Simulation summary

Q: What does DFT (PBEsol) give for chlorine atom in place of scandium at the Σ5 [001](310) symmetric tilt grain boundary in L12 Al3Sc (1.06 nm² per solute atom) (remark: not checked against measurements)?
A: The lowest segregation energy, referenced to a substitutional site in bulk Al3Sc (negative values favour segregation) is -1.51 eV.

Task: estimate the r2SCAN meta-GGA result for P replacing Al at the coincidence interface of Al3Sc(111) with O-terminated α-quartz SiO2(0001) (substituting for Al 0.9 Å from the interface plane, one solute atom per 0.87 nm², matched at 3:4 surface cells, rotated by 30°, SiO2 strained by 1.7% and 1.7%) (remark: not checked against measurements; an idealized interface, with no sites tried inside the SiO2; the partner has distorted; a lower structure may exist).
Answer: segregation energy relative to a substitutional site in bulk Al3Sc (negative = favorable segregation) -1.14 eV

Task: estimate the r2SCAN meta-GGA result for Sc substituting for Al at the Al3Sc(111)/Ta-terminated WC-type TaN(0001) coincidence interface (antisite on an Al site, 1.1 Å from the interface, 0.87 nm²/antisite, 1:4 matched surface cells, rotated 0°, TaN strained by -1.6%/-1.6%) (remark: not checked against measurements; an idealized interface, with no sites tried inside the TaN).
Answer: segregation energy relative to a substitutional site in bulk Al3Sc (negative = favorable segregation) 0.13 eV